Simulation summary

formula & symmetry & system & method & remark & result \\
\hline
Mg3ZnGa4 & No. 2 & - & r2SCAN+D4 & - & density of states within about 0.4 eV of the Fermi level 0.320 states/eV per atom \\
YIr4Ge6 & I-42m & - & rev-vdW-DF2 & - & density of states within about 0.4 eV of the Fermi level 0.314 states/eV per atom \\
PtAgBi2O6 & R3 & neutral O vacancy (3-fold site), 30-atom cell & r2SCAN & doubtful: the average over energy may be far from the value at the Fermi level itself, and can even change the other way & density of states within about 0.4 eV of the Fermi level 0.342 states/eV per atom \\
Hf3Si2 & No. 127 & - & MS2 & - & density of states within about 0.4 eV of the Fermi level 0.659 states/eV per atom \\
Mo3VS5Se3 & No. 156 & v(Se)[0] (site 2 of 3), simulation box of 36 atoms & r2SCAN & - & density of states within about 0.4 eV of the Fermi level 0.137 states/eV per atom; spin polarisation near the Fermi level -33.97 %; net spin moment of the cell 2.876 μB; largest spin moment on one atom 0.956 μB \\
Pd4Ag & C2/m & In substituting for Pd (next to 4 Ag and 8 Pd), 1 in 28 & r2SCAN+D3(BJ) & - & density of states within about 0.4 eV of the Fermi level 1.244 states/eV per atom \\
Mo2Mn2VCo & No. 12 & - & SG4 & - & density of states within about 0.4 eV of the Fermi level 1.238 states/eV per atom; energy of mixing from Mo2Mn3Co and Mo2V3Co in the R-3m structure -35.98 meV/atom \\
Nb4N5 & No. 87 & C(N) (5-fold site), substitution level 1/20 & MS-B86bl & - & density of states within about 0.4 eV of the Fermi level 0.224 states/eV per atom \\